Mo$_{2}$Se$_{3}$Te in R3m, neutral Mo-on-Te antisite, supercell of 24 atoms; SOGGA11; total spin magnetic moment of the cell: 2 μ_B; largest local spin magnetic moment μ$_{spin}$: 1.395 μ_B
W$_{2}$Se$_{3}$Te in P3m1, neutral W vacancy defect (site 3 of 4), supercell of 36 atoms; DFT (LDA) (remark: doubtful); total spin magnetic moment of the cell: 0.000 μ_B
AlGa$_{3}$NAs$_{3}$ in Pm, neutral Ga vacancy defect (site 2 of 3), supercell of 32 atoms; vdW-DF2 (remark: doubtful); total spin magnetic moment of the cell: 0.264 μ_B; largest local spin magnetic moment μ$_{spin}$: 0.042 μ_B
TaO2F in Imma, Hf substituting for Ta, 1 in 8; PBEsol0 (remark: doubtful); total spin magnetic moment of the cell: 1 μ_B
MnSe (manganese monoselenide) in P4/nmm, Bi-for-Se substitution, substituted fraction x = 1/16; r²SCAN+rVV10 (remark: doubtful); total spin magnetic moment of the cell: 0.143 μ_B; largest local spin magnetic moment μ$_{spin}$: 4.217 μ_B
VMo$_{3}$Te$_{8}$ in P-6m2, neutral vanadium-on-Te antisite (site 1 of 4), supercell of 36 atoms; rVV10 (remark: doubtful: the moment doesn't fit the electron count, so bands are partly filled on this k-mesh); total spin magnetic moment of the cell: 3.375 μ_B; largest local spin magnetic moment μ$_{spin}$: 0.986 μ_B
Ga$_{3}$InP$_{2}$Sb$_{2}$ in R3m, neutral Sb vacancy defect (next to 1 Ga and 3 In), supercell of 32 atoms; DFT-r2SCAN (remark: doubtful: the moment doesn't fit the electron count, so bands are partly filled on this k-mesh); total spin magnetic moment of the cell: 0.793 μ_B; largest local spin magnetic moment μ$_{spin}$: 0.067 μ_B
PuKCO$_{5}$ in P6$_{3}$/mmc, neutral O vacancy defect (1-fold site), supercell of 48 atoms; DFT-r2SCAN; total spin magnetic moment of the cell: 20 μ_B; largest local spin magnetic moment μ$_{spin}$: 4.885 μ_B
TaBiBa$_{2}$O$_{6}$ in R-3, Pd-for-Bi substitution, substituted fraction x = 1/4; optB88-vdW (remark: doubtful); total spin magnetic moment of the cell: 0.400 μ_B; largest local spin magnetic moment μ$_{spin}$: 0.263 μ_B
MnCo4Ga3 in R-3m, neutral Co vacancy (8-fold site), 32-atom cell; DFT-r2SCAN (remark: doubtful); total spin magnetic moment of the cell: 23.98 μ_B
ilmenite-type calcium metastannate, Ru-for-Sn substitution, substituted fraction x = 1/8; AM05; total spin magnetic moment of the cell: 1.999 μ_B; largest local spin magnetic moment μ$_{spin}$: 1.458 μ_B
Bi$_{2}$Ca$_{2}$Se$_{5}$ in P-3m1, Mg-for-Bi substitution, substituted fraction x = 1/8; N12-SX (remark: doubtful); total spin magnetic moment of the cell: 0.500 μ_B; largest local spin magnetic moment μ$_{spin}$: 0.062 μ_B
alpha-rubidium azide, Ra-for-Rb substitution, substituted fraction x = 1/8; DD-RSH-CAM (remark: doubtful); total spin magnetic moment of the cell: 0.250 μ_B; largest local spin magnetic moment μ$_{spin}$: 0.027 μ_B
CrAu8 in I4/mmm, Pd substituting for Au (next to 10 Au and 2 Cr), 1 in 24; MS-PBEl (remark: doubtful); total spin magnetic moment of the cell: 13.79 μ_B
CrCuSrS$_{3}$ in P2$_{1}$/m, F-for-S substitution (next to 3 Cr), 8.33% F substitution; r²SCAN+rVV10; total spin magnetic moment of the cell: 13 μ_B; largest local spin magnetic moment μ$_{spin}$: 3.180 μ_B
LaCu2O4 in I41/a, neutral He interstitial, 28-atom cell; DFT-r2SCAN; total spin magnetic moment of the cell: 4 μ_B
Pb$_{3}$O$_{4}$ (trilead tetraoxide) in P4$_{2}$/mbc, Cd-for-Pb substitution (6-fold site), substituted fraction x = 1/12; mTASK (remark: doubtful: the moment doesn't fit the electron count, so bands are partly filled on this k-mesh); total spin magnetic moment of the cell: 1.67 μ_B; largest local spin magnetic moment μ$_{spin}$: 0.163 μ_B
Y$_{2}$FrF$_{7}$ in Cmmm, neutral F vacancy defect (site 1 of 3), supercell of 30 atoms; DFT-PBEsol; total spin magnetic moment of the cell: 1 μ_B; largest local spin magnetic moment μ$_{spin}$: 0.053 μ_B
zircon-type ZrSiO$_{4}$, Sb-for-Si substitution, substituted fraction x = 1/6; DFT-PBEsol (remark: doubtful); total spin magnetic moment of the cell: 0.375 μ_B; largest local spin magnetic moment μ$_{spin}$: 0.050 μ_B
Ba$_{4}$SiGe in R-3m, neutral Ba vacancy defect (next to 3 Ge and 1 Si), supercell of 24 atoms; WC (remark: doubtful); total spin magnetic moment of the cell: 0.000 μ_B; largest local spin magnetic moment μ$_{spin}$: 0.000 μ_B
Ga$_{5}$In$_{2}$As$_{6}$Sb in Imm2, neutral As vacancy defect (site 6 of 6), supercell of 28 atoms; DFT-HSE06 (remark: doubtful); total spin magnetic moment of the cell: 0.250 μ_B; largest local spin magnetic moment μ$_{spin}$: 0.102 μ_B
Ga$_{2}$In$_{4}$AsSb$_{5}$ in P3m1, neutral Sb-on-In antisite (site 1 of 4), supercell of 36 atoms; DFT-HSE06 (remark: doubtful); total spin magnetic moment of the cell: 0.500 μ_B; largest local spin magnetic moment μ$_{spin}$: 0.122 μ_B
Bi$_{2}$SrS$_{4}$ in Cmcm, As-for-S substitution (next to 4 Bi), 12.5% As substitution; LAK; total spin magnetic moment of the cell: 1 μ_B; largest local spin magnetic moment μ$_{spin}$: 0.401 μ_B
SnZrBa$_{2}$O$_{6}$ in Fm-3m, As-for-O substitution, substituted fraction x = 1/24; DFT-PBEsol; total spin magnetic moment of the cell: 1 μ_B; largest local spin magnetic moment μ$_{spin}$: 0.337 μ_B
HfSiO$_{4}$ (hafnium(IV) silicate) in I4$_{1}$/amd, Ru-for-Hf substitution, substituted fraction x = 1/8; DFT-PBEsol; total spin magnetic moment of the cell: 4 μ_B; largest local spin magnetic moment μ$_{spin}$: 2.441 μ_B
wolframite-type scandium orthoniobate in P2/c, Cd-for-Nb substitution, substituted fraction x = 1/4; DFT-r2SCAN; total spin magnetic moment of the cell: 3 μ_B; largest local spin magnetic moment μ$_{spin}$: 0.758 μ_B
SnTiS$_{4}$ in P3m1, neutral Sn vacancy defect (site 1 of 2), supercell of 36 atoms; r²SCAN+D3(BJ) (remark: doubtful: the moment doesn't fit the electron count, so bands are partly filled on this k-mesh); total spin magnetic moment of the cell: 2.25 μ_B; largest local spin magnetic moment μ$_{spin}$: 0.434 μ_B
Mn$_{2}$V$_{2}$O$_{7}$ (manganese(II) pyrovanadate) in P-1, neutral vanadium-on-Mn antisite, supercell of 66 atoms; DFT-PBEsol; total spin magnetic moment of the cell: 58 μ_B; largest local spin magnetic moment μ$_{spin}$: 3.926 μ_B
fergusonite lutetium orthotantalate in C2/c, H-for-O substitution (3-fold site), 12.5% H substitution; DFT-r2SCAN; total spin magnetic moment of the cell: 1 μ_B; largest local spin magnetic moment μ$_{spin}$: 0.619 μ_B
stannite-type AZTS, Pt-for-Sn substitution, substituted fraction x = 1/4; DFT-r2SCAN (remark: doubtful); total spin magnetic moment of the cell: 0.444 μ_B; largest local spin magnetic moment μ$_{spin}$: 0.054 μ_B
GaRhSe$_{3}$, Sn-for-Ga substitution in a sheet, substituted fraction x = 1/4; vdW-DF2 (remark: doubtful); total spin magnetic moment of the cell: 0.251 μ_B; largest local spin magnetic moment μ$_{spin}$: 0.045 μ_B
InZnAsTe in R3m, Bi-for-Te substitution, substituted fraction x = 1/7; DFT-HSE06 (remark: doubtful); total spin magnetic moment of the cell: 0.250 μ_B; largest local spin magnetic moment μ$_{spin}$: 0.062 μ_B